Calculations on Br4 Cs1 Rb3 in Cmmm with r2SCAN+rVV10 yield an elastic constant C44 of 3.2 GPa, an elastic constant C55 of 17.7 GPa and an elastic constant C66 of 3.2 GPa.